Computed values

TPSS predicts that VPO₅ (space group P4/nmm) has a hole mass (harmonic mean over directions) of 2.021 m_e and a median energy of the optical transitions of 6.143 eV.
GGA-PBEsol gives NaBiPb₂O₆ (space group C2/m) a hole mass (harmonic mean over directions) of 2.128 m_e, a shear modulus (Hill average) of 23.93 GPa, a Young's modulus (Hill average) of 60.11 GPa, a Poisson's ratio (Hill average) of 0.256 and a longitudinal speed of sound in a polycrystal of 3.144 km/s.